Within r²SCAN, Fe₃Ni [I4/mmm] is found to have an interband imaginary permittivity ε″ at 3 eV of 13 and an interband imaginary permittivity ε″ at 5 eV of 6.1.

Ca₂Au₃ [Cmcm] was studied in r²SCAN, where its mean net atomic charge of Ca from Bader analysis equals 1.44 e and its mean net atomic charge of Au from Bader analysis equals -0.96 e.

Within r²SCAN, BaZn₂AlSi [Imm2] is found to have a per-atom electron population of the occupied Si(3p) states of 3.7 and a centre of gravity of the occupied Si 3p states with respect to the Fermi energy of -2.70 eV.

Within r²SCAN, TbSF [P4/nmm] (remark: 4f levels left out) is found to have an energy above the convex hull of 0.0 meV per atom and a density ρ of 7.12 g/cm^3. Experiment gives it a density of 7.04 g/cm³ (tetragonal PbFCl type, X-ray density).

Within r²SCAN+U, Li₄CoMn₃O₈ [C2/m] is found to have a m*_h,b of 1.3 m0, a hole effective mass at 17° from the c* axis of 1.7 m0 and a m_h at 17° to [100] of 4.7 m0.

MgIr2Sn2 [P-3m1] was studied in r²SCAN (remark: metallic, and in good metals electrons carry most of the heat), where its κ_e (Wiedemann–Franz, 300 K) equals 52 W m-1 K-1, its Pugh ratio (K/G) equals 2.35, its longitudinal wave speed c_L equals 4.39 km/s, its shear sound velocity equals 2.28 km/s, its Debye sound velocity v_D equals 2.56 km/s, its T_Debye equals 286 K and its theoretical minimum κ_L equals 0.70 W m-1 K-1.

Within r²SCAN, Ti₂Ta₂In [I4/mmm] is found to have a reflectance dip wavelength of 410 nm and a dip reflectance of 42 %.

ordered Ba₁.₅Ca₀.₅TcN₃ [P-3m1] was studied in r²SCAN, where its Tc quadrupolar coupling constant C_Q (absolute value) equals 52.8 MHz, its max. NQR freq. (Tc) equals 8.80 MHz, its nitrogen electric field gradient (V_zz) equals 5.83 ×10²¹ V/m², its EFG asymmetry parameter η at the N site equals 0.31, its N quadrupolar coupling constant C_Q (absolute value) equals 2.88 MHz and its max. NQR freq. (N) equals 2.38 MHz.